{"compound": "3C-SiC", "system": "carbon interstitial, net spin 1 μB at charge +1 and 2 μB at charge 0", "method": "HISS", "remark": "a lower electronic state was found; the spin is unsure; such values missed their lab check", "Franck–Condon relaxation energy in charge state +1 after a vertical transition from charge state 0 [eV]": 0.60, "Huang–Rhys factor S for relaxation in charge state +1 from the geometry of charge state 0": 8.5, "effective mode energy in charge state +1, one-dimensional +1/0 configuration coordinate [meV]": 67, "Franck–Condon relaxation energy in charge state 0 after a vertical transition from charge state +1 [eV]": 0.62, "Huang–Rhys factor S for relaxation in charge state 0 from the geometry of charge state +1": 8.6, "effective mode energy in charge state 0, one-dimensional +1/0 configuration coordinate [meV]": 67}
{"compound": "wurtzite GaN", "space_group": "P63mc", "system": "Ge on Ga's site next to Li on Ga's site, net spin 1 μB at charge 0 and 0 μB at charge -1", "method": "hybrid DFT (HSE06)", "remark": "such values missed their lab check", "Franck–Condon relaxation energy in charge state 0 after a vertical transition from charge state -1 [eV]": 0.58, "Huang–Rhys factor S for relaxation in charge state 0 from the geometry of charge state -1": 14, "effective mode energy in charge state 0, one-dimensional 0/-1 configuration coordinate [meV]": 36, "Franck–Condon relaxation energy in charge state -1 after a vertical transition from charge state 0 [eV]": 0.81, "Huang–Rhys factor S for relaxation in charge state -1 from the geometry of charge state 0": 17, "effective mode energy in charge state -1, one-dimensional 0/-1 configuration coordinate [meV]": 44}
{"compound": "wurtzite AlN", "system": "aluminum–nitrogen divacancy (V_Al–V_N), net spin 0 μB at charge +2 and 1 μB at charge +1", "method": "DD-r²SCAN", "remark": "the spin is unsure; may be a broken-symmetry spin state; such values missed their lab check", "Franck–Condon relaxation energy in charge state +2 after a vertical transition from charge state +1 [eV]": 0.78, "Huang–Rhys factor S for relaxation in charge state +2 from the geometry of charge state +1": 12, "effective mode energy in charge state +2, one-dimensional +2/+1 configuration coordinate [meV]": 58, "Franck–Condon relaxation energy in charge state +1 after a vertical transition from charge state +2 [eV]": 0.83, "Huang–Rhys factor S for relaxation in charge state +1 from the geometry of charge state +2": 12, "effective mode energy in charge state +1, one-dimensional +2/+1 configuration coordinate [meV]": 61}
{"compound": "diamond cubic Si", "space_group": "No. 227", "system": "gold–silicon complex (Au_Si–Si_i), net spin 0 μB at charge +1 and 1 μB at charge 0", "method": "DD-r²SCAN", "remark": "it has rearranged away from the named sites; one charge is never the lowest (negative U); from an extrapolated curve; such values missed their lab check", "Franck–Condon relaxation energy in charge state 0 after a vertical transition from charge state +1 [eV]": 0.14}
{"compound": "α-quartz SiO2", "system": "fluorine–hydrogen complex (F_O–H_i), net spin 0 μB at charge +2 and 1 μB at charge +1, in a metastable form at charge +1", "method": "HISS", "remark": "one charge is never the lowest (negative U); the pair isn't bound at some charges; such values missed their lab check", "Franck–Condon relaxation energy in charge state +2 after a vertical transition from charge state +1 [eV]": 3.13}
{"compound": "alpha-Al2O3", "system": "substitutional tantalum on the aluminum site, net spin 1 μB at charge -3 and 0 μB at charge -4, in a metastable form at charge -3", "method": "hybrid DFT (HSE06)", "remark": "one charge is never the lowest (negative U); an unsure charge correction; such values missed their lab check", "Franck–Condon relaxation energy in charge state -3 after a vertical transition from charge state -4 [eV]": 1.18, "Huang–Rhys factor S for relaxation in charge state -3 from the geometry of charge state -4": 22, "effective mode energy in charge state -3, one-dimensional -3/-4 configuration coordinate [meV]": 42, "Franck–Condon relaxation energy in charge state -4 after a vertical transition from charge state -3 [eV]": 1.18, "Huang–Rhys factor S for relaxation in charge state -4 from the geometry of charge state -3": 22, "effective mode energy in charge state -4, one-dimensional -3/-4 configuration coordinate [meV]": 42}
{"compound": "tetragonal SrTiO3", "space_group": "I4/mcm", "system": "Cu on Ti's site, net spin 0 μB at charge +1 and 1 μB at charge 0", "method": "hybrid DFT (HSE06)", "remark": "a lower electronic state was found; depends on the cell's size; may include a distortion of the host itself; such values missed their lab check", "Franck–Condon relaxation energy in charge state +1 after a vertical transition from charge state 0 [eV]": 1.13, "Huang–Rhys factor S for relaxation in charge state +1 from the geometry of charge state 0": 33, "effective mode energy in charge state +1, one-dimensional +1/0 configuration coordinate [meV]": 27, "Franck–Condon relaxation energy in charge state 0 after a vertical transition from charge state +1 [eV]": 1.39, "Huang–Rhys factor S for relaxation in charge state 0 from the geometry of charge state +1": 35, "effective mode energy in charge state 0, one-dimensional +1/0 configuration coordinate [meV]": 35}
{"compound": "c-In2O3", "system": "substitutional tellurium on the oxygen site, net spin 1 μB at charge +3 and 0 μB at charge +2, in a metastable form at charge +2", "method": "DFT (r2SCAN)", "remark": "it has rearranged away from the named sites; one charge is never the lowest (negative U); from an extrapolated curve; such values missed their lab check", "Franck–Condon relaxation energy in charge state +2 after a vertical transition from charge state +3 [eV]": 0.72, "Huang–Rhys factor S for relaxation in charge state +2 from the geometry of charge state +3": 32}
{"compound": "monoclinic ZrO2", "system": "substitutional arsenic on the oxygen site, on the O site with 3 Zr neighbours at a mean 2.09 Å, net spin 0 μB at charge +3 and 1 μB at charge +2, in a metastable form at charge +3", "method": "hybrid DFT (HSE06)", "remark": "it has rearranged away from the named sites; one charge is never the lowest (negative U); such values missed their lab check", "Franck–Condon relaxation energy in charge state +3 after a vertical transition from charge state +2 [eV]": 1.60, "Huang–Rhys factor S for relaxation in charge state +3 from the geometry of charge state +2": 33, "effective mode energy in charge state +3, one-dimensional +3/+2 configuration coordinate [meV]": 45, "Franck–Condon relaxation energy in charge state +2 after a vertical transition from charge state +3 [eV]": 1.38, "Huang–Rhys factor S for relaxation in charge state +2 from the geometry of charge state +3": 50, "effective mode energy in charge state +2, one-dimensional +3/+2 configuration coordinate [meV]": 24}
{"compound": "C", "space_group": "No. 227", "system": "divacancy (V2) (V_C–V_C), net spin 1 μB at charge +1 and 2 μB at charge 0", "method": "hybrid DFT (HSE06)", "remark": "the spin is unsure; such values missed their lab check", "Franck–Condon relaxation energy in charge state +1 after a vertical transition from charge state 0 [eV]": 0.10, "Huang–Rhys factor S for relaxation in charge state +1 from the geometry of charge state 0": 1.4, "effective mode energy in charge state +1, one-dimensional +1/0 configuration coordinate [meV]": 73, "Franck–Condon relaxation energy in charge state 0 after a vertical transition from charge state +1 [eV]": 0.11, "Huang–Rhys factor S for relaxation in charge state 0 from the geometry of charge state +1": 1.5, "effective mode energy in charge state 0, one-dimensional +1/0 configuration coordinate [meV]": 78}
{"compound": "monoclinic HfO2", "system": "strontium–lithium complex (Sr_Hf–Li_i), net spin 1 μB at charge 0 and 0 μB at charge -1, in a metastable form at charge -1", "method": "HISS", "remark": "one charge is never the lowest (negative U); such values missed their lab check", "Franck–Condon relaxation energy in charge state 0 after a vertical transition from charge state -1 [eV]": 1.47, "Huang–Rhys factor S for relaxation in charge state 0 from the geometry of charge state -1": 53, "effective mode energy in charge state 0, one-dimensional 0/-1 configuration coordinate [meV]": 24, "Franck–Condon relaxation energy in charge state -1 after a vertical transition from charge state 0 [eV]": 1.80, "Huang–Rhys factor S for relaxation in charge state -1 from the geometry of charge state 0": 63, "effective mode energy in charge state -1, one-dimensional 0/-1 configuration coordinate [meV]": 25}
{"compound": "HfZrO4", "space_group": "No. 7", "system": "substitutional gold on the hafnium site, net spin 0 μB at charge -3 and 1 μB at charge -4", "method": "DFT (r2SCAN)", "remark": "it has rearranged away from the named sites; one charge is never the lowest (negative U); from an extrapolated curve; such values missed their lab check", "Franck–Condon relaxation energy in charge state -4 after a vertical transition from charge state -3 [eV]": 1.65, "Huang–Rhys factor S for relaxation in charge state -4 from the geometry of charge state -3": 86}
{"compound": "beta-Si3N4", "system": "boron–carbon complex (B_Si–C_N), on the N site with 3 Si neighbours at a mean 1.74 Å, net spin 1 μB at charge -1 and 0 μB at charge -2, in a metastable form at charge -1", "method": "HISS", "remark": "the pair isn't bound at some charges; such values missed their lab check", "Franck–Condon relaxation energy in charge state -1 after a vertical transition from charge state -2 [eV]": 0.85, "Huang–Rhys factor S for relaxation in charge state -1 from the geometry of charge state -2": 9.8, "effective mode energy in charge state -1, one-dimensional -1/-2 configuration coordinate [meV]": 78, "Franck–Condon relaxation energy in charge state -2 after a vertical transition from charge state -1 [eV]": 0.83, "Huang–Rhys factor S for relaxation in charge state -2 from the geometry of charge state -1": 9.5, "effective mode energy in charge state -2, one-dimensional -1/-2 configuration coordinate [meV]": 79}
{"compound": "zinc-blende GaAs", "system": "iron interstitial", "method": "hybrid DFT (HSE06)", "remark": "a lower state may be missing; a charge may not be stable; unreliable, as a larger cell changes the relaxation energy greatly; this method missed its lab check on levels", "lattice relaxation energy for electron capture by the +2 charge state [eV]": 0.20}
{"compound": "β-Ga2O3", "system": "lithium–vacancy complex (Li_Ga–V_O), on the O site with 3 Ga neighbours at a mean 1.91 Å and the Ga site with 6 O neighbours at a mean 2.00 Å, net spin 1 μB at charge -1 and 0 μB at charge -2, in a metastable form at charge -2", "method": "hybrid DFT (HSE06)", "remark": "one charge is never the lowest (negative U); such values missed their lab check", "Franck–Condon relaxation energy in charge state -1 after a vertical transition from charge state -2 [eV]": 1.86, "Huang–Rhys factor S for relaxation in charge state -1 from the geometry of charge state -2": 66, "effective mode energy in charge state -1, one-dimensional -1/-2 configuration coordinate [meV]": 25, "Franck–Condon relaxation energy in charge state -2 after a vertical transition from charge state -1 [eV]": 1.31, "Huang–Rhys factor S for relaxation in charge state -2 from the geometry of charge state -1": 47, "effective mode energy in charge state -2, one-dimensional -1/-2 configuration coordinate [meV]": 23}